{"compound": "reaction Mo((CH3)3CN)2(N(CH3)2)2* → Mo((CH3)3CN)(N(CH3)2)2* + (CH3)3CN* on Mo(321) precovered with 1.8 (CH3)3CN per nm²", "system": "1.67 nm² cell", "method": "rev-vdW-DF2", "d(Mo–N) at the transition state for the bond being cleaved [Å]": 2.43, "imaginary frequency of the transition state (magnitude, rigid slab) [cm-1]": 129, "q_Bader(ads) at the TS [e]": -1.61, "change in forward activation energy on including zero-point energy [eV]": -0.08}